Simulation summary

Mg₂Pd₂Sc (P-3m1)
functional: PBEsol
formation energy: -0.60 eV per atom

SnAg₂BaO₄ (I222)
functional: PBEsol
remark: without LO-TO splitting
highest zone-center phonon frequency: 567 cm⁻¹

FrBiF6 (R-3)
functional: SOGGA
lowest optical phonon at the zone centre (negative if imaginary): 48.79 cm⁻¹
mean electronic relative permittivity: 2.376
long-wavelength refractive index (mean over directions): 1.542
birefringence (extraordinary less ordinary index): 0.006

Al₃PdZr₂ (R-3m), under uniaxial strain of -1.5% in the [1-100] direction
functional: PET-OMat-S (machine-learned potential)
lowest optical phonon at the zone centre (negative if imaginary): 115.3 cm⁻¹

Zr₂PtS₃Se₃ (P3m1)
functional: vdW-DF3-opt2
volume: 22.4 Å³ per atom

Pt₂Si (Immm), in the unit cell of Cu₂Si
functional: r2SCAN
lowest optical phonon at the zone centre (negative if imaginary): 119.8 cm⁻¹

Ga₅P₃As₂ (Imm2), in the unit cell of In₅P₃As₂
functional: HISS
calculated smallest direct gap: 0.506 eV
experimental value: GaP0.6As0.4 (alloy, F-43m): smallest direct gap 2.16 eV (polycrystal, 1e+17 carriers per cm³, 300 K, electroreflectance)

WVTi₂N₂ (P4mm)
functional: r2SCAN
volume: 12.1 Å³ per atom